First-principles data

Within PBEsol on HSE06 geometries, Ca on Ga's site next to a vacancy of Ga in beta-Ga2O3 (C2/m) (charge -1, spin 1/2, on the Ga site with 4 O at a mean 1.84 Å and the Ga site with 6 O at a mean 2.00 Å, about C1 symmetry, nucleus: Ca with 7 O at 2.16 to 2.83 Å, part of the defect, 2.37 Å from the atom with the most spin) (remark: the isotropic part lacks core polarization) is found to have a ⁴³Ca Fermi-contact hyperfine constant of 1.07 MHz and an anisotropic ⁴³Ca hyperfine constant b (A∥ = a + 2b) of -0.19 MHz.
An ordered monolayer of the phosphonic acid C11H26NO3P (R-PO(OH)2 → RPO3H* + H*, R = 11-aminoundecyl, H* on a surface anion) on unfunctionalized GaN(10-10) (3.04 × 10¹⁴ molecules/cm², 1 per cell) was studied in rev-vdW-DF2 (remark: this kind of calculation missed its lab check; such changes were mostly too negative; protons moved, so the layer isn't quite the equation's product), where its ΔΦ (vacuum level shift, no band bending) equals -0.26 eV.
An O atom (in C3NiO3; bonded to C; one of 3 alike) of the adsorbed product of the step Ni(CO)4 → Ni(CO)3* + CO on hydroxylated α-cristobalite SiO2(101) (single silanols, 4.9 OH/nm²) (surface coverage 0.61 nm⁻²) was studied in r²SCAN on r²SCAN+rVV10 geometries (remark: the product may have lower forms), where its net Bader charge of the oxygen atom in the ground state equals -1.18 e, its Bader atomic charge q(O) in the core-hole final state, hole charge counted equals -0.69 e, its adsorbate Bader electron gain in the core-hole state (overstates charge transfer) equals 0.09 and its peak-to-peak variation of the initial-state oxygen 1s shift among like atoms equals 0.17 eV.
Mo on Al's site in alpha-Al2O3 (R-3c) (net spin 2 μB at charge +1 and 3 μB at charge 0) was studied in r2SCAN meta-GGA (remark: such values missed their lab check), where its luminescence band width at 0 K for capture of an electron by the defect with charge +1 equals 0.75 eV and its emission FWHM at 0 K for hole capture in charge state 0 equals 0.73 eV.
A nearest-neighbor Al_Y–N_O pair in bixbyite yttrium oxide (charge state 0, C1 symmetry) was studied in HSE06 at r²SCAN's lattice, where its ⟨d(Al–O)⟩ over 3 O neighbors of the defect Al equals 1.860 angstrom and its d(N–Al) at the defect equals 1.949 angstrom.
the reaction Ni(EtCp)* → Ni* + (EtCp)* on Al-terminated NiAl(100) was studied in harmonic transition-state theory on optB88-vdW//rev-vdW-DF2 (remark: the same calculation in rev-vdW-DF2 missed its lab check on barriers), where its log10 of the rate constant of the forward reaction in s⁻¹ at 200 °C equals 0.3, its log10 of the rate constant of the forward reaction in s⁻¹ at 300 °C equals 2.4, its log10 of the rate constant of the forward reaction in s⁻¹ at 400 °C equals 3.8 and its 300 °C reverse rate constant per site at unit coverages, log10(k/s⁻¹) equals 0.9.
The Mo_Ti defect in rutile (titanium dioxide) (charge 0, spin 1, about C2h symmetry, nucleus: Ti with 6 O at 1.89 to 2.00 Å, 2.97 Å from the atom with the most spin, mean of 2 alike) was studied in PBEsol on HSE06 geometries (remark: hardly checked against measurements for such a metal), where its ⁴⁷Ti Fermi contact term a_iso equals -2.65 MHz and its A_dip(⁴⁷Ti) (A∥ = A_iso + 2A_dip) equals 0.13 MHz.
Within ωB97M-V/SMD//B3LYP-D4, Ti–O bond cleavage by HCl in the titanium silicate cluster model TiF3-OSi(OH)3 in aqueous solution (3 more waters included explicitly, 1 mol dm⁻³ etchant with its components already associated, metal first takes up the new ligand) (remark: this method missed its lab check; includes the metal's uptake of water; the metal may hold too few waters; forms with a further bridge, which can be much lower, were left out) is found to have a free energy of the pre-reaction complex with respect to the isolated reactants at 25 °C of -37.4 kJ/mol, a G(TS1) − G(separated reactants) for Ti–Cl formation at 25 °C of 1.1 kJ/mol, a free-energy difference at 25 °C (first intermediate, with the bond intact and a non-water entering group attached to the metal, minus separated reactants) of -32.5 kJ/mol, a ΔG of TS2 vs. separated reactants (H transfer, 25 °C) of -25.5 kJ/mol, a free energy of intermediate 2, with the bond unbroken and a new non-aqua ligand on the metal centre, relative to the isolated reactants at 25 °C of -32.3 kJ/mol and a free energy of the product complex with respect to the isolated reactants at 25 °C of -32.4 kJ/mol.
Within r²SCAN with HSE06 band edges, the Ru_i defect in ordered Mg0.25Zn0.75Se (P-43m) (alloy with ordered site occupancies) (remark: a lower state may be missing) is found to have a most positive thermodynamically stable charge state of 2 e and a lowest stable charge state of 0.00 e.
Within r²SCAN+rVV10, the reaction Si-O + HF → Si-F + H-O of one molecule with one Si-O bond in Y2Si2O7 with an amorphous structure (attack on Si with 4 O ligands, at one bond of length 1.58 Å selected for a low TS, leaving O attached to 1 Si and 2 Y at 99° and 158° relative to the bond) (remark: this method missed its lab check on reaction energies; a learned potential made the glass; other bonds change too; the search is unsure in glasses with a metal; the molecule splits at another bond first; the attacked bond doesn't fully break) is found to have a reaction free energy (25 °C, 1 bar of each gas) of 0.00 eV, a reaction free energy (400 °C, 1 bar of each gas) of 0.59 eV and a reaction free energy (900 °C, 1 bar of each gas) of 1.35 eV.
Within optB86b-vdW on r²SCAN geometries, vacancy-assisted Li migration in hafnium diboride (P6/mmm) (replacing hafnium, with a hafnium-site vacancy as its partner) (remark: the same calculation in r2SCAN missed its lab check; may not be converged with the cell's size) is found to have a Q at fixed vacancy concentration of 5.38 eV.
Within HISS, the Tc_In defect in cubic indium oxide (indium site having 6 oxygen neighbours, mean distance 2.18 Å, excess of spin-up over spin-down worth 2 μB at charge +2 and 3 μB at charge +1, charge +2 relaxed to a metastable form) (remark: such values missed their lab check) is found to have a structural relaxation energy of the q = +2 state from the atomic positions of the q = +1 state of 0.99 eV, a Huang–Rhys S of the final charge state +2 after a vertical transition at the geometry of charge state +1 of 19, an effective mode energy in charge state +2, one-dimensional +2/+1 configuration coordinate of 48 meV, a structural relaxation energy of the q = +1 state from the atomic positions of the q = +2 state of 1.06 eV, a Huang–Rhys S of the final charge state +1 after a vertical transition at the geometry of charge state +2 of 21 and an effective mode energy in charge state +1, one-dimensional +2/+1 configuration coordinate of 47 meV.
Within LC-ωPBE-D3(BJ)/SMD//B3LYP-D4, the aqueous cleavage of the Si-H bond of Si-H on the dimer of a nine-atom cage cut from Si(100) and capped with H (a cluster model of silicon) by HF2⁻ with NH4⁺ (3 additional explicit water molecules, 1 M preassociated etchant, associative pathway) (remark: this method missed its lab check) is found to have a Gibbs free energy barrier at 25 °C (largest rise from the reactants or any preceding minimum) of 125.9 kJ/mol and a log10 of the pseudo-first-order Eyring rate constant per bond in s⁻¹ at 25 °C and 1 mol/L preassociated etchant of -9.3.
An ordered monolayer of the alcohol C4H10O (R-OH → RO* + ½ H2, R = butyl) on bare Cu(100) (5.26 molecules per nm², 2 per cell) was studied in rev-vdW-DF2, where its tail gauche bond count equals 0 per cell, its mean number of adsorbate–substrate bonds equals 3 per molecule and its mean bonding distance between oxygen in the molecule and copper in the surface equals 2.10 angstrom.
The band of the C-H stretch of CH bonded to two C and Ru (5 modes per cell) at the reacting site after the step RuCp2 → Ru(C5H5)* + C5H5* on pristine Ta(110) (1.2 nm² surface cell) was studied in rev-vdW-DF2 (remark: such values missed their lab check in r2SCAN+rVV10; the product may have lower forms), where its intensity-weighted band centre (harmonic) equals 3149 1/cm.
A Si atom (in C2H6NSi; bonded to N, and to 3 Mo of the surface) of reacted SiH3(NMe2) (split into C2H6NSi (on Mo) and 3 × H (on Mo)) on bare Mo(110) surface (surface coverage 0.89 nm⁻²) was studied in RPBE ΔSCF on r²SCAN+rVV10 geometries (remark: not checked against measurements; other products may be lower), where its core-level Si 2p3/2 binding-energy shift (relative to Si bonded to 3 H and N in gaseous SiH3(NMe2), after adding the adsorbate-free surface's work function) equals -3.06 eV.
Within PBEsol on HSE06 geometries, the Ru_Ti defect in tetragonal strontium titanate (charge +1, spin 3/2, about C1 symmetry, nucleus: O with 1 Ru at 1.91 Å, 1 Ti at 2.06 Å and 2 Sr at 2.68 Å, 1.91 Å from the atom with the most spin) (remark: some of the distortion may be the host's own) is found to have a ¹⁷O Fermi contact term of -1.27 MHz, an anisotropic ¹⁷O hyperfine coupling constant b (A∥ = a + 2b) of 4.62 MHz, a ¹⁷O NQCC of -3.60 MHz and an atomic spin population (Voronoi partitioning) of 0.181 electrons.
Within HSE06 hybrid DFT, Mo on Ge's site in rutile GeO2 (P42/mnm) (net spin 2 μB at charge 0 and 3 μB at charge -1) (remark: such barriers missed their lab check, and real ones can be far lower) is found to have a classical electron capture barrier at charge 0 from the configuration coordinate diagram of 0.18 eV, a Marcus barrier for electron capture in charge state 0 of 0.18 eV, a hole capture barrier E_b (classical, CCD, initial charge state q = -1) of 2.42 eV and an E_b (Marcus), hole capture, q = -1 of 2.31 eV.
Within r²SCAN ΔSCF on r²SCAN+rVV10 geometries, a surface O atom (bonded to 3 La, and to Al of the adsorbate; 0.7 Å below the adsorbate-free surface's top heavy atom) beside the adsorbed product of the step O-H* + AlEt3 → O-AlEt2* + C2H6 on hydroxylated hexagonal La2O3(0001), with 10.0 OH per nm² (coverage 0.83 per nm²) (remark: its lab check passed, but had no case like this; one of several forms of this termination; the surface is metastable, as it has a lower form; the product may have lower forms; a little less sure, as it converged slowly) is found to have an O 1s binding energy (referenced to the vacuum level of the adsorbate-free surface, calibrated to one measured line) of 532.74 eV.
The band of the symmetric B-Cl stretch of Cl bonded to B (mixed with the Si-B stretch of B bonded to two Cl and Si; the higher in wavenumber of 2 such; one mode per cell) at the reacting site after the step BCl3(g) → BCl2* + Cl* (at two bonded surface atoms (bare Si and bare Si)) on otherwise hydrogen-covered silicon (110) face (1.3 nm² surface cell) was studied in DFT (PBEsol) (remark: not checked against measurements; the product may have lower forms; rough, from few k-points), where its IR intensity per cell summed over both in-plane directions equals 50 km/mol.
Within RPBE on rescaled rev-vdW-DF2 geometries, a single Sc_Si defect in the first atomic layer of Ni/Si-terminated NiSi(010) (indexed with b < a < c) (remark: the same calculation in rev-vdW-DF2 missed its lab check on pure metals) is found to have a reaction energy ΔE for host + Sc(s) → Sc-substituted host + Si(s) of -0.91 eV and a segregation energy relative to the equivalent site 5.0 Å below the surface (negative if this site is favored) of -1.28 eV.
Within RPBE at r²SCAN's lattice, a nearest-neighbor N_O–Y_Hf pair in ferroelectric orthorhombic hafnium oxide (charge state +2, 3-fold coordinated O site, C1 symmetry) is found to have a ⟨d(N–O)⟩ over 2 O neighbors of the defect N of 1.481 angstrom.
subsurface fluorine occupying an interstitial position in Ru(0001) (least strongly bound atom of the F adlayer (5.2 nm⁻², 3 per cell), lowest-energy site at a depth of 2.15 to 4.3 Å, other adatoms remaining on the surface) was studied in r²SCAN+rVV10 on rescaled rev-vdW-DF2 geometries (remark: the same calculation in rev-vdW-DF2 missed its lab check on pure metals; metastable, as a structure with a displaced host atom lies lower), where its energy relative to the adsorbed state F* equals 6.36 eV.
A Zn atom (bonded to 4 O; 3.60 Å from the defect) at an O vacancy holding two H (charge 0; as two H on metals; the missing O was bonded to 1 Ga and 3 Zn; nearest metals Ga at 1.8 Å, Zn at 2.1 Å, Zn at 2.2 Å, Zn at 3.1 Å and Zn at 3.2 Å) in amorphous Ga-Zn oxide (Ga:Zn = 1:2) was studied in LAK on r²SCAN geometries (remark: such values missed their lab check; a learned potential made the glass; includes a lasting rearrangement of the glass), where its C_Q (e²qQ/h) of ⁶⁷Zn equals -17.4 MHz.